DFT results

SevenNet-l3i5 (machine-learned potential) gives ordered Mo1.5W0.5S3 (Pm, #6) a mean atomic volume of 16.8 Å³ per atom.
EAM (force field) gives AgPt3Cu2Al10 (Amm2) a mean atomic volume of 15.2 Å³ per atom.
r2SCAN+SOC gives Hf4Zn2In5 (P2/m, #10) a mean atomic volume of 20.3 Å³ per atom.
rev-vdW-DF2 gives Mo2Te3S (Cm) a mean atomic volume of 24.0 Å³ per atom.
r2SCAN+D3(BJ) gives HfSeTe (P-3m1) a mean atomic volume of 27.9 Å³ per atom.
rev-vdW-DF2 gives Ge2ZnO2Cl2 (P-1, #2) a mean atomic volume of 17.6 Å³ per atom.
SevenNet-0 (machine-learned potential) predicts that U4ReOsAl6 (P-3m1, #164) has a mean atomic volume of 18.2 Å³ per atom.
r2SCAN meta-GGA predicts that HfMoO4 (Cmmm, #65) has a mean atomic volume of 12.0 Å³ per atom.
r2SCAN+SOC gives Ti4AlSb (C2/m, #12) a mean atomic volume of 17.3 Å³ per atom.
r2SCAN+rVV10 predicts that CoPt3Cu4 (P-1) has a mean atomic volume of 13.0 Å³ per atom.
DFT (PBEsol) gives Ti4CN2 (P1, #1) a mean atomic volume of 10.8 Å³ per atom.
HSE06 hybrid DFT gives CaZn6Ge2 (P4/mmm, #123) a mean atomic volume of 17.6 Å³ per atom.